Compound  Symmetry  System  Theory  Result
yttrium molybdenum oxide Y5Mo2O12  No. 12  -  DFT-PBEsol  density of states within about 0.4 eV of the Fermi level 0.167 states/eV per atom; spin polarisation near the Fermi level 24.72 %; largest spin moment on one atom 0.311 μB
SrCa3Ir2Ag2N2  No. 69  -  DFT-HSE06  density of states within about 0.4 eV of the Fermi level 0.331 states/eV per atom
Sc4AsTeSeS  P2/m  -  DFT (LDA)  density of states within about 0.4 eV of the Fermi level 0.448 states/eV per atom
Ti3Si2O  C2/m  -  HSE12s  density of states within about 0.4 eV of the Fermi level 0.394 states/eV per atom
Au2GeSe3  No. 8  -  vdW-DF3-opt2  density of states within about 0.4 eV of the Fermi level 0.365 states/eV per atom
MgYPd4SnPb  C2/m  at 20 GPa  SCAN  density of states within about 0.4 eV of the Fermi level 0.374 states/eV per atom
platinum silver fluoride PtAgF6  No. 163  -  DFT-PBEsol  density of states within about 0.4 eV of the Fermi level 0.775 states/eV per atom; energy relative to the R-3 structure 6.22 meV/atom
Y9Al3SO2  No. 164  under uniaxial strain of +0.75% in the [0001] direction  DFT-PBEsol  density of states within about 0.4 eV of the Fermi level 0.598 states/eV per atom; energy relative to the unstrained cell 0.411 meV/atom; uniaxial stress, positive in tension 0.756 GPa
Mn-Co-Tl compound MnCo5Tl6  No. 65  +1% biaxial strain parallel to (001)  DFT-PBEsol  density of states within about 0.4 eV of the Fermi level 1.000 states/eV per atom; spin polarisation near the Fermi level -41.76 %; largest spin moment on one atom 3.586 μB; energy relative to the unstrained cell 1.263 meV/atom; mean in-plane stress, positive in tension 1.138 GPa
C26H12Br4GaS14  No. 11  -  rVV10  density of states within about 0.4 eV of the Fermi level 0.056 states/eV per atom
NbWRu2Ni4Si10  No. 5  at a pressure of 3 GPa  DFT-PBEsol  density of states within about 0.4 eV of the Fermi level 0.286 states/eV per atom
Ge3Si2C  P3m1  -  SCAN  density of states within about 0.4 eV of the Fermi level 0.113 states/eV per atom